{"formula": "gas-phase dissociation MoCl5(SMe2) → MoCl5 + Me2S", "xc": "PBE0-D3(BJ)//ωB97X-D3(BJ)", "remark": "not checked against measurements", "bond dissociation energy at 0 K [eV]": 0.91}
{"formula": "titanium disilicide", "sg": "No. 70", "case": "free-standing [010] NW (diameter 0.57 nm), a shortest and c longest, Ti5Si10 per period, 15 atoms in total", "xc": "r²SCAN", "share of the bulk's bonds lost in the ideal cut (bonds of up to 3.06 Å) [%]": 44, "share of undercoordinated atoms in the ideal cut [%]": 100}
{"formula": "gaseous NHCl", "case": "name: chlorohydridonitrogen", "xc": "ωB97M-V//ωB97X-D3(BJ)", "N 2p share of the orbital emptied by vertical ionization [%]": 66, "Cl 3p share of the orbital emptied by vertical ionization [%]": 33, "root-mean-square radius of the orbital emptied by vertical ionization [Å]": 1.3}
{"formula": "amorphous SiO2 with 4.1 OH per nm²", "case": "band of the torsion of OH bonded to Si (one mode per cell) at the reacting site before the step O-SiHCl2* + H2O → O-SiHCl(OH)* + HCl (earlier: SiHCl3 binds at O-H and loses Cl as HCl), 1.5 nm² cell", "xc": "r2SCAN+rVV10", "remark": "such values missed their lab check in r2SCAN+rVV10; one small patch, and a learned potential made the glass; less sure, as it couples to atoms that were held", "harmonic wavenumber [cm-1]": 527, "harmonic wavenumber with D in place of H [cm-1]": 378}